DFT results

compound & space group & case & functional & mean lattice thermal conductivity at 300 K by the Boltzmann equation in a learned potential [W/(m K)] & lattice thermal conductivity in its best direction at 300 K by the Boltzmann equation in a learned potential [W/(m K)] & lattice thermal conductivity in its worst direction at 300 K by the Boltzmann equation in a learned potential [W/(m K)] & ratio of the best direction's lattice thermal conductivity to the worst's at 300 K by the Boltzmann equation in a learned potential & mean lattice thermal conductivity with one isotope of each element at 300 K by the Boltzmann equation in a learned potential [W/(m K)] & mean width of the phonons, as a share of their frequency, at 300 K by the Boltzmann equation in a learned potential [%] \\
\hline
LiTiIrSi & #216 & temperature: 300 & Boltzmann equation in PET-OMat, on a structure that the potential relaxed and DFT didn't & 20.14 & 20.14 & 20.14 & 1.00 & 21.11 & 0.50 \\
BaCaMgWN$_{4}$ & #2 & temperature: 300 & Boltzmann equation in PET-OMat, on a structure that the potential relaxed and DFT didn't & 1.59 & 1.82 & 1.31 & 1.39 & 1.59 & 3.31 \\